DFT results

crystal & space group & case & theory & remark & Zr-91 spin-dipolar hyperfine constant A$_{dip}$ (A∥ = A$_{iso}$ + 2A_dip) [MHz] \\
\hline
monoclinic ZrO$_{2}$ & P2$_{1}$/c & Sr$_\text{Zr}$-C$_\text{O}$, charge -1, spin 1/2, on the O site with 3 Zr at a mean 2.09 Å, about C1 symmetry, nucleus: Zr with 6 O at 2.04 to 2.32 Å and 1 C at 2.27 Å, 2.27 Å from the atom with the most spin & HSE06 & the isotropic part lacks core polarization & -1.23 \\